Formula & Symmetry & Method & Result \\
\hline
Cl$_8$GeRb$_6$ & R$\bar{3}$, No. 148 & HSE06 & calculated band gap E$_g$ 5.0 eV \\
Bi$_2$Pd$_3$ & Ibam, No. 72 & r²SCAN & palladium 4d occupation number per atom 9.4; E$_F$-referenced center of mass of the occupied Pd 4d partial DOS -2.93 eV; bismuth 6s occupation number per atom 1.8; E$_F$-referenced center of mass of the occupied Bi 6s partial DOS -11.09 eV; bismuth 6p occupation number per atom 3.1; E$_F$-referenced center of mass of the occupied Bi 6p partial DOS -3.49 eV \\
As$_2$CaHK$_3$O$_8$ & C2/m, No. 12 & r2SCAN shifted to the HSE06 gap & n$_∞$ 1.62; ε$_{inf}$ 2.62; refractive index n (λ = 589 nm) 1.63; optical anisotropy Δn in the long-wavelength limit 0.031; birefringence at 589 nm 0.032; Abbe value 59 \\
In$_4$PdYb & Cmcm, No. 63 & r²SCAN & ε′(633 nm) -12; imaginary part of the relative permittivity at 633 nm 27 \\
BaBiCr2O8 & C2/m & r2SCAN+U & logarithmic volume derivative of the magnetic moment 0.15; modulus of hydrostatic compression 59.9 GPa \\
post-perovskite NaZnF3 & Cmcm & r²SCAN & Bader partial charge averaged over Na sites 0.91 e; Bader partial charge averaged over Zn sites 1.50 e; Bader partial charge averaged over F sites -0.80 e \\
AuBi$_6$Pd & R$\bar{3}$, No. 148 & r2SCAN+rVV10 & calculated band gap E$_g$ 0.0 eV \\
Br$_8$NpRbSn$_2$ & P2/m, No. 10 & HSE06 & calculated band gap E$_g$ 2.7 eV \\